DFT results

## C₁₂H₁₂CrO₆ in R3c
r2SCAN+rVV10 results
average QTAIM atomic volume of Cr: 9.1 Å3
average QTAIM atomic volume of H: 6.0 Å3
average QTAIM atomic volume of C: 9.3 Å3
average QTAIM atomic volume of O: 16.6 Å3

## LaPt₂Si₂ (lanthanum platinum silicide) in P4/nmm
r2SCAN results
L*: 72
CIELAB a* (+ red, − green): 4
yellowness (b*): 4
CIELAB chroma C*: 6

## CaEuAuBi in F-43m
r2SCAN+U results
Weiss temperature: -4.8 K

## Br₄F₂OsRb₂ in C2/m
r2SCAN+rVV10 results
average QTAIM atomic volume of Rb: 27.3 Å3
average QTAIM atomic volume of Os: 14.2 Å3
average QTAIM atomic volume of Br: 36.0 Å3
average QTAIM atomic volume of F: 17.4 Å3